DFT results

Compound; Symmetry; System; Functional; Remark; Phonon resistivity ρ_ph perpendicular to c at T = 300 K [μΩ·cm]; ρ_ph(300 K) along c [μΩ·cm]; Electron-phonon interaction constant lambda; Electron mean free path at 300 K [nm]; experimental value
La2AuO2; I4/mmm; in the Y2AuO2 lattice; DFT (r2SCAN); -; 9.916; 367.0; 0.185; 20.25; -
ordered TaGe0.5Si1.5; P4mm; -; DFT (r2SCAN); -; 9.592; 13.57; 0.299; 13.09; TaGe0.5Si1.5 (alloy, P6222): resistivity 73 μΩ cm (298 K)
Ti2W3N5; P-6m2; -; DFT-PBEsol; -; 40.18; 74.36; 0.454; 5.665; -
Ta3ZrN4; P-6m2; -; DFT-PBEsol; -; 17.47; 116.8; 0.252; 13.98; -
BaAuCdGe2; I-4m2; -; DFT (r2SCAN); -; 28.48; 25.91; 0.480; 7.800; -
CdYZn4; P6/mmm; in the MgYZn4 lattice; DFT (r2SCAN); -; 17.43; 26.76; 0.578; 6.485; -
dihafnium sulfide; P-3m1; -; DFT-PBEsol; -; 31.32; 14.29; 0.210; 11.63; -
CaAg2Si2; I4/mmm; -; DFT-PBEsol; -; 9.884; 6.306; 0.226; 18.07; -
Mg3Y4Al; P4/mmm; -; DFT (r2SCAN); -; 58.73; 79.42; 0.406; 3.628; -
CaRh2Zn2B; P4/mmm; -; DFT (r2SCAN); -; 23.95; 21.52; 0.377; 7.829; -
MoZn3Ga3; R-3m; -; DFT (r2SCAN); doubtful: the k-mesh, or the interpolation on it, may be too coarse; 41.86; 74.91; 1.025; 2.616; -
Ti3Mo3Au2; R32; -; DFT (r2SCAN); doubtful; 230.8; 204.9; 1.796; 0.946; -